short-circuited Mo(111)/wurtzite Al0.86Sc0.14N(0001)/Mo(111) capacitor, 8 cation planes thick, ordered alloy with zigzag chains of the rarer cation, bcc Mo strained to fit the film, abrupt single-domain model, at the interface that the polarization points away from
functional: r²SCAN+rVV10
remark: not checked against measurements; the electrode is strained by up to 5.8%
distance from the film's outermost cations to the electrode's first plane: 2.34 Å
buckling of the electrode's first plane: 0.02 Å
Bader charge of the nearer half of the electrode: 3.73 e/nm²
mean Bader charge of the film's outermost N: -2.10 e
greatest height of the film's N beyond its outermost cations: 0.71 Å

short-circuited VN(111)/Pca2_1-HfO2(001)/VN(111) heterostructure with each electrode terminated by its V plane, 8 cation planes thick, rock-salt VN strained to fit the film, abrupt single-domain model, polarization counted from cubic fluorite, at the interface that the polarization points toward
functional: r²SCAN+rVV10
remark: not checked against measurements
distance from the film's outermost cations to the electrode's first plane: 2.48 Å
buckling of the electrode's first plane: 0.30 Å
Bader charge of the nearer half of the electrode: 1.63 e/nm²
mean Bader charge of the film's outermost O: -1.32 e
greatest height of the film's O beyond its outermost cations: 0.97 Å